{"formula": "Mo3SeBr7", "sg": "P3m1", "xc": "hybrid DFT (HSE06)", "sizes of the largest moments within atomic spheres (Mo) [μB]": 2.27}
{"formula": "ZnPt3Sr4", "sg": "Pmm2, No. 25", "xc": "DFT (r2SCAN)", "colour CIELAB (L*)": 73, "colour CIELAB (a*)": -3, "colour CIELAB (b*)": 1, "colour CIELAB (C*)": 3}
{"formula": "C9H14CdN3NaO10", "sg": "P-1, No. 2", "xc": "r2SCAN+rVV10", "energy above hull [meV/atom]": 99, "cohesive energy [eV/atom]": 4.67, "density [g/cm³]": 2.21}
{"formula": "Zn4Ca3Si4", "sg": "Immm, No. 71", "xc": "DFT (r2SCAN)", "interband ε2 (0.5 eV)": 12, "interband ε2 (0.75 eV)": 14, "interband ε2 (1 eV)": 13, "interband ε2 (1.25 eV)": 14, "interband ε2 (1.5 eV)": 16, "interband ε2 (2 eV)": 25}
{"formula": "Cs2NaInI6", "sg": "Fm-3m", "xc": "r2SCAN+rVV10", "energy above hull [meV/atom]": 26, "cohesive energy [eV/atom]": 2.67, "density [g/cm³]": 4.53, "formation energy with spin-orbit coupling [eV/atom]": -1.252}
{"formula": "WFeCo", "sg": "Imma", "xc": "DFT (r2SCAN)", "interband ε2 (0.5 eV)": 74, "interband ε2 (0.75 eV)": 68, "interband ε2 (1 eV)": 52, "interband ε2 (1.25 eV)": 40, "interband ε2 (1.5 eV)": 36, "interband ε2 (2 eV)": 26}
{"formula": "Rh2Nb2Mg", "sg": "P4/mbm, No. 127", "xc": "DFT (r2SCAN)", "states at the Fermi level per eV per atom of its element (Nb 4d)": 1.01, "states at the Fermi level per eV per atom of its element (Rh 4d)": 0.43}
{"formula": "Sn2Ni9Ge", "sg": "P4/mmm, No. 123", "xc": "DFT (r2SCAN)", "electrons per atom (filled shells, Ni 3d)": 8.9, "band centre from the Fermi level (filled shells, Ni 3d) [eV]": -1.85, "electrons per atom (filled shells, Sn 5s)": 1.5, "band centre from the Fermi level (filled shells, Sn 5s) [eV]": -8.57, "electrons per atom (filled shells, Sn 5p)": 2.9, "band centre from the Fermi level (filled shells, Sn 5p) [eV]": -4.62}
{"formula": "MgY3Sr3Se8", "sg": "R-3m, No. 166", "xc": "r2SCAN+rVV10", "field gradient Vzz (Sr) [×10²¹ V/m²]": -2.27, "field gradient's asymmetry (Sr)": 0.66, "quadrupole coupling size (Sr) [MHz]": 16.8, "highest NQR line (Sr) [MHz]": 2.70, "field gradient Vzz (Y) [×10²¹ V/m²]": 2.53, "field gradient's asymmetry (Y)": 0.57}
{"formula": "CoPbCs2Br6", "sg": "C2/m, No. 12", "xc": "r2SCAN+U+rVV10", "hole mass (normal to the ab plane) [m_e]": 1.7, "hole mass (along b) [m_e]": 2.9, "hole mass (along a) [m_e]": 3.1}
{"formula": "NaEu(C2O4)(SO3)·3H2O", "sg": "P-1, No. 2", "xc": "hybrid DFT (HSE06)", "theoretical band gap [eV]": 2.2}
{"formula": "FeCo7Ca4Sr4O24", "sg": "Cm, No. 8", "xc": "r2SCAN+U", "states at the Fermi level [per eV per atom]": 0.097}
{"formula": "rubidium pentasulfide", "sg": "P2_12_12_1, No. 19", "xc": "r2SCAN+rVV10 shifted to the HSE06 gap", "onset of direct absorption at 1 per μm [eV]": 2.81, "theoretical onset above band gap [eV]": 0.09, "onset of direct absorption at 10 per μm [eV]": 3.13, "direct absorption at 589 nm [per μm]": 0.00, "efficiency of an ideal solar cell 0.5 μm thick by direct absorption [%]": 6.6}
{"formula": "PtPdNb", "sg": "Imm2, No. 44", "xc": "DFT (r2SCAN)", "states at Fermi level with spin-orbit coupling [per eV per atom]": 0.59}
{"formula": "InAgGeS3", "sg": "Cmcm, No. 63", "xc": "hybrid DFT (HSE06)", "theoretical least direct gap [eV]": 1.76, "theoretical band gap with spin-orbit coupling [eV]": 1.64}
{"formula": "Ti3FeS6", "sg": "R-3, No. 148", "xc": "DFT (r2SCAN)", "mean Bader basin volume (Fe) [Å³]": 10.2, "mean Bader basin volume (Ti) [Å³]": 9.0, "mean Bader basin volume (S) [Å³]": 23.1}